Simulation summary

When a surface O atom (bonded to Si, and to Hf of the adsorbate; 0.3 Å below the adsorbate-free surface's top heavy atom) beside the adsorbed product of the step Hf-O-H* + Sn(NMe2)4 → Hf-O-Sn(NMe2)3* + HNMe2 (earlier: HfCl4 binds at O-H and loses Cl as HCl, then H2O replaces the grafted group's Cl with OH, releasing HCl (three times)) on (101)-oriented α-cristobalite SiO$_2$ with a single-silanol surface concentration of 4.9 × 10¹⁴ cm⁻² (coverage 0.61 per nm²) is calculated with r2SCAN ΔSCF on r2SCAN+rVV10 geometries (remark: its lab check passed, but had no case like this; the product may have lower forms), the O 1s core-level binding energy (CLBE, from the surface's pre-adsorption vacuum level, aligned to one measured peak) is 536.73 eV, the O 1s BE shift from the substrate signal is -1.24 eV, the initial-state component of the O 1s binding energy shift with respect to the substrate line is -0.64 eV and the final-state (screening) contribution to the O 1s binding energy shift from the substrate line is -0.60 eV.